{"compound": "hydroxylated alpha-Al2O3 (0001) surface with 15.3 bridging OH groups per square nanometre", "system": "reaction (O)2AlCl* + H2O → (O)2Al(OH)* + HCl (co-reactant's ligand exchange; following O-H* + AlCl3 → O-AlCl2* + HCl and then O-H* + O-AlCl2* → (O)2AlCl* + HCl; the grafted Al is bonded to two O and one OH of the surface), 1.37 nm² surface cell", "method": "r2SCAN+rVV10", "zero-point correction to the adsorption energy before reaction [eV]": 0.10, "zero-point correction to the reaction energy (from the separated reactants to the separated products) [eV]": -0.07}
{"compound": "hydroxyl-terminated monoclinic HfO2(-111) with 2.3 terminal and 2.3 bridged OH per nm²", "system": "band of the bend of OH bonded to two Hf (the 3rd highest in wavenumber of 4 such; one mode per cell) at the reacting site after the step O-H* + WF6 → O-WF5* + HF, cell area 1.3 nm²", "method": "rev-vdW-DF2", "remark": "not checked against measurements; the product may have lower forms; less sure, as it couples to atoms that were held", "infrared intensity (per cell, field normal to the surface) [km/mol]": 22}
{"compound": "an O vacancy holding one H in amorphous In-Ga-Zn oxide (In:Ga:Zn = 1:3:2)", "system": "mean over sites", "method": "r2SCAN + transition-state theory", "remark": "a learned potential made the glass; not checked against measurements", "log10 of the lowest-barrier hop's rate per second (charge +1, H moves among the metals, at 100 °C)": -8.9, "log10 of the lowest-barrier hop's rate per second (charge +1, H moves among the metals, at 250 °C)": -2.5, "log10 of the lowest-barrier hop's rate per second (charge +1, H moves among the metals, at 400 °C)": 1.1}
{"compound": "MoSi2", "space_group": "I4/mmm", "system": "free-standing 0.59 nm thick (101) film, 6 atomic layers, both faces Si-terminated and cut 0.99 Å above the next Mo layer, with 7.4 O atoms/nm² adsorbed in an ordered layer on the top face", "method": "r2SCAN", "density of states at the Fermi level (per atom of the conductor) [states/(eV atom)]": 0.718}
{"compound": "α-NbO2", "space_group": "I41/a", "system": "H on O's site, on the 16f site with 3 Nb neighbours at a mean 2.04 Å, with the pure elements as reservoirs", "method": "r2SCAN with HSE06 band edges", "remark": "a lower state may be missing; not checked against measurements", "formation energy with Fermi level in mid gap [eV]": 4.42, "most stable charge with Fermi level in mid gap [e]": 1}
{"compound": "wurtzite polymorph of ZnO missing 4.17% of its lattice oxygen with the resulting vacancies uncompensated", "system": "Zn48O46 supercell, zero stress", "method": "r2SCAN+rVV10", "mean Born effective charge of Zn (perpendicular to c) [e]": 2.05, "mean Born effective charge of Zn (along c) [e]": 2.10, "mean Born effective charge of O (perpendicular to c) [e]": -2.14, "mean Born effective charge of O (along c) [e]": -2.19}
{"compound": "gas-phase ion-pair formation e⁻ + YCp3 → YCp2⁺ + Cp⁻ + e⁻", "method": "B2GP-PLYP-D3(BJ)//ωB97X-D3(BJ)", "remark": "not checked against measurements", "thermochemical threshold energy at 0 K [eV]": 7.13}
{"compound": "free-standing (-101) slab of monoclinic (P21/c) ZrO2 with 6 cation layers", "system": "no adsorbates", "method": "r2SCAN+rVV10", "remark": "not checked against measurements; the k-mesh can miss a band edge", "electron affinity (from the bulk band edge, mean of both faces) [eV]": 2.63}
{"compound": "adsorbate-free Rh(111)", "system": "Cl atom (bonded to 3 Rh of the surface) of the adsorbed product of the step MoO2Cl2 → MoO2Cl* + Cl*, at a coverage of 1.01/nm²", "method": "RPBE ΔSCF on r2SCAN+rVV10 geometries", "remark": "not checked against measurements; the product may have lower forms", "core-level Cl 2p3/2 binding-energy shift (relative to Cl bonded to Mo in gaseous MoO2Cl2, after adding the adsorbate-free surface's work function) [eV]": -2.86}
{"compound": "parallel-stacked bilayer GaSe halfway between the AbbA BccB and AbbA CaaC stackings", "system": "stacking read from the bottom up, capitals denote anions, perpendicular displacement field D/ε0, positive from bottom to top, ions clamped", "method": "LDA", "remark": "not checked against measurements", "energy relative to AbbA BccB stacking at 2 V/nm [meV per unit cell]": 14.17}
{"compound": "amorphous SiO2 with 4.1 OH per nm²", "system": "1,2-ethanedithiol adsorbed, 1.45 nm² cell", "method": "optB88-vdW//r2SCAN+rVV10", "remark": "not checked against measurements; one patch of a glass that a learned potential made; the slab has a lower form", "molecular adsorption energy (negative if bound) [eV]": -1.08}
{"compound": "Si0.5Ge0.5(100)-2×1 capped with one H per dimer atom", "system": "etch step (*Ge)2(*SiH)GeH + HF(g) + H2O(g) → (*Ge)2(*SiH)GeF + H2(g) + H2O(g) (HF replacing H, with H2O as the proton's relay), 1.22 nm² surface cell", "method": "rev-vdW-DF2//r2SCAN+rVV10", "remark": "not checked against measurements; one random arrangement of the alloy", "co-adsorption energy of both molecules before reaction (negative if bound) [eV]": -0.67, "reaction energy (from the separated reactants to the separated products) [eV]": -0.40, "reaction energy (from the separated reactants to the adsorbed products, before desorption) [eV]": -0.85, "desorption energy of both gaseous products [eV]": 0.45}